When Na₂MgBrClI₂ [No. 71] is calculated with RS-DDH, the calculated lowest direct bandgap is 5.434 eV.

When ordered Sr₀.₅Ca₀.₅AgZnSi₂ [No. 21] is calculated with PBEsol, the Debye temperature from elastic wave velocities is 392.1 K.